First-principles data

Si (Fd3̄m), periodically ordered alloy containing 1 Sb_Si per 16 Si lattice sites, neutral Si15Sb cell of symmetry F-43m by RPBE → average cell edge a reduced to the host unit cell 5.556 Å